First-principles data

Q: What does TASK give for N vacancy close to the Al₀.₂₅Ga₀.₇₅N(0001)/Al₂O₃ interface (6.1 Å into the Al0.25Ga0.75N from interface 2, the N face, (000-1), of Al0.25Ga0.75N against Al2O3, at a site bonded to 4 Ga) (remark: one site in one model; shallow levels aren't counted)?
A: The preferred charge state in the p-type limit (Fermi level at the Al₀.₂₅Ga₀.₇₅N VBM) is 3 e and the favored charge state under n-type-limit conditions, E_F = E_C of Al₀.₂₅Ga₀.₇₅N is -1 e.

Task: estimate the TASK result for substitutional Ga on the Si site near the interface of Si₃N₄ on the polar faces of Al₀.₂₅Ga₀.₇₅N (4.0 Å into the amorphous Si3N4 from interface 1, the metal face, (0001), of Al0.25Ga0.75N against Si3N4, at a site bonded to 4 N) (remark: one site in one model; shallow levels aren't counted; its rebonding leaves an atom further out short of a bond).
Answer: preferred charge state in the p-type limit (Fermi level at the Al₀.₂₅Ga₀.₇₅N VBM) 1 e and favored charge state under n-type-limit conditions, E_F = E_C of Al₀.₂₅Ga₀.₇₅N -1 e